| compound | symmetry | method | result |
|---|---|---|---|
| C36H38N4O2 | C2 | r2SCAN+rVV10 | formation energy -0.09 eV per atom |
| AgAl3Ba2Ge4 | P-4m2 | r2SCAN | states at the Fermi level per eV per atom of its element (Ba 5d) 0.13; states at the Fermi level per eV per atom of its element (Ag 4d) 0.038; states at the Fermi level per eV per atom of its element (Al 3p) 0.12; states at the Fermi level per eV per atom of its element (Ge 4s) 0.030; states at the Fermi level per eV per atom of its element (Ge 4p) 0.23 |
| Al4IrPtSc2 | Amm2 | r2SCAN | interband ε2 (3 eV) 12; interband ε2 (5 eV) 8.9 |
| Sb3Ti5Zn | P63/mcm | r2SCAN | mean interband ε2 from 800 to 2500 nm 39 |
| CsCoF4 | P-1 | r2SCAN+U | nearest neighbours (Co–F) 1.80 Å; nearest neighbours (Cs–F) 3.04 Å |
| O5Sc2Ti | Cmc21 | r2SCAN | mean Bader basin volume (Sc) 8.6 Å³; mean Bader basin volume (Ti) 7.2 Å³; mean Bader basin volume (O) 15.1 Å³ |
| Y7GeS5 | Cmcm | r2SCAN | states at the Fermi level per eV per atom of its element (Y 4d) 0.75; states at the Fermi level per eV per atom of its element (Ge 4s) 0.010; states at the Fermi level per eV per atom of its element (Ge 4p) 0.084; states at the Fermi level per eV per atom of its element (S 3p) 0.061 |
| Ca6Ge2Sn | Immm | r2SCAN | volume 29.8 Å³ per atom |